DFT results

Q: What does rev-vdW-DF2 give for the elementary step RhCl(PF3)2* + Al* ⟶ Rh(PF3)2* + AlCl* on Al-precovered Rh(211) at 5.6 Al per nm² (in-plane cell area 1.78 nm²) (remark: this method missed its lab check on clean surfaces' barriers; the clean surface was searched harder than the layer; the clean surface's cell may differ in width; the clean surface's value is doubtful)?
A: The ΔE_TS relative to the clean surface (gas-phase reference for both) is 0.34 eV.

Q: What does rev-vdW-DF2 give for the reaction (CH3)3CNH2* → CH3C(CH2)(CH3)NH2* + H* on Ir(111) precovered with 2.5 Me-amd per nm² (1.61 nm² cell, Me-amd: N,N'-dimethylacetamidinate) (remark: this method missed its lab check on clean surfaces' barriers; the clean surface's cell may differ in width)?
A: The ΔE_TS relative to the clean surface (gas-phase reference for both) is 0.71 eV.